Compound, Space group, System, Theory, Remark, Conduction-band effective mass [m_e]
tetragonal Ge₅Si₄Sn, "I4̄, No. 82", under uniaxial strain of +1% in the [001] direction, GFN1-xTB (tight binding), doubtful, 0.30
cubic CoSiV, "F4̄3m, No. 216", -, DFT (PBE), -, 0.34
tetragonal BaHf₂O₆Sr, "P4/mmm, No. 123", -, DFT (PBE), -, 0.47
CaHgF4, Cmmm, -, DFT (PBEsol), -, 0.58